hydroxylated α-Al2O3(0001), with 15.3 bridging OH per nm², intact adsorbed Hf(NEt2)4, coverage 0.73 per nm² by r2SCAN on r2SCAN+rVV10 geometries → shift of the vacuum level by the adsorbate (relative to the adsorbate-free surface) -0.13 eV
reaction RhCl(CO)<sub>2</sub>* → Rh(CO)<sub>2</sub>* + Cl* on Si-terminated MnP-type RhSi(011) (axes b < a < c) precovered with 12.6 Si per nm², surface cell area 1.58 nm² by r2SCAN+rVV10//rev-vdW-DF2 (remark: the same calculation in rev-vdW-DF2 missed its lab check on clean surfaces' barriers; the surface itself rearranges; an adsorbed state may be short-lived; it may split as it lands; the saddle has no imaginary mode on a rigid slab; the search may have missed a lower arrangement of the layer; the saddle is mainly another motion than the bond's breaking) → activation barrier from the adsorbed reactant 0.44 eV
N<sub>2</sub>H<sub>4</sub>(ads) → NH<sub>2</sub>NH(ads) + H(ads) on Ru(0001) at a C<sub>2</sub>H<sub>5</sub> precoverage of 5.9 nm⁻², surface cell area 1.02 nm² by r2SCAN+rVV10//rev-vdW-DF2 (remark: not checked against measurements) → reaction energy (each species adsorbed separately) -0.93 eV
rutile GeO<sub>2</sub>, Al<sub>Ge</sub>–As<sub>Ge</sub> center, charge state 0 by r2SCAN meta-GGA (remark: such values missed their lab check) → initial-state Ge 2p binding-energy shift from the perfect crystal (one atom 4.2 Å from the defect's centre) -0.23 eV, initial-state Ge 2p binding-energy shift from the perfect crystal (one atom 4.3 Å from the defect's centre) 0.22 eV
the gas-phase reaction Hf(MeCp)2(CH3)2 + Si(OH)(CH3)(OSiH3)2 → Hf(OSi(CH3)(OSiH3)2)(MeCp)2(CH3) + CH4, second reactant: a molecular model of a silanol beside a methyl; surface modeled: a low-k organosilicate by transition-state theory with Eckart tunneling on ωB97M-V//ωB97X-D3(BJ) (remark: not checked against measurements; overstated, as the saddle lies below the reactants) → log10 of the reaction probability per collision (100 °C, high-pressure limit) -9.1, log10 of the reaction probability per collision (200 °C, high-pressure limit) -9.1, log10 of the reaction probability per collision (300 °C, high-pressure limit) -9.1, log10 of the reaction probability per collision (400 °C, high-pressure limit) -9.1
exchange reaction SiH<sub>2</sub>ICH<sub>2</sub>CH<sub>3</sub>(g) + Zn(C<sub>2</sub>H<sub>5</sub>)<sub>2</sub>(g) → SiH<sub>2</sub>(CH<sub>2</sub>CH<sub>3</sub>)<sub>2</sub>(g) + Zn(C<sub>2</sub>H<sub>5</sub>)I(g) by PBE0-D3(BJ)//ωB97X-D3(BJ) (remark: not checked against measurements) → activation enthalpy at 298 K (from separated reactants, singlet path) 69.4 kJ/mol
CpH/Ir(100) by r2SCAN+rVV10//rev-vdW-DF2 (remark: the same calculation in rev-vdW-DF2 missed its lab check) → adsorption energy (negative if bound) -3.44 eV, formation energy (against CH4(g) and H2(g)) 3.33 eV
hexagonal La<sub>2</sub>O<sub>3</sub>, Y<sub>La</sub>–Y<sub>La</sub> center, charge -1, spin 1/2, about C1 symmetry, nucleus: La with 7 O at 2.31 to 2.74 Å, 3.97 Å from the atom with the most spin by r2SCAN on HSE06 geometries (remark: the defect's images may have set the spin's place; the isotropic part lacks core polarization) → isotropic ¹³⁹La hyperfine coupling a 13.5 MHz, axial ¹³⁹La hyperfine coupling b (A∥ = a + 2b) 0.26 MHz